First-principles data

FeNb$_2$O$_6$ (space group C2/m, no. 12), (010)-oriented surface, thickness t = 5.6 Å by r2SCAN+rVV10 => net magnetization 0.4 μB/atom